Computed values

1. Hf1 Li2 P2 (P-3m1, #164): BEEF-vdW (remark: doubtful: the pseudopotential, basis or grid may have caused an error) lowest optical phonon at the zone centre (negative if imaginary) 138.7 cm⁻¹
2. YGa2Si2 (P-3m1): DFT (PBEsol) lowest optical phonon at the zone centre (negative if imaginary) 97.37 cm⁻¹, resistivity from phonons at 300 K (in the basal plane) 12.68 μΩ cm, resistivity from phonons at 300 K (along c) 29.38 μΩ cm, electron-phonon coupling constant λ 0.295, electrons' mean free path at 300 K 13.34 nm